pair of bare W(110) and, as its reference, amorphous SiO2 with 4.1 OH/nm², initial uptake of (cyclopentadienyl)trimethoxohafnium after the inhibitor acetic acid (100 Pa; a layer with a one-molecule gap in each cell wherever it stays), precursor pressure of 10 Pa by transition-state theory on optB88-vdW//r2SCAN+rVV10 (no better than guessing on published processes) (remark: r2SCAN+rVV10 missed its lab check on sticking probabilities; first steps on ideal surfaces, not a film's selectivity; one patch of a glass that a learned potential made; the slab has a lower form; this approach missed its lab check on selectivity; uptake on SiO2 may be too low; uptake on W(110) may be too low) -> log10[uptake rate on W(110) / uptake rate on SiO2] at 150 °C -25.6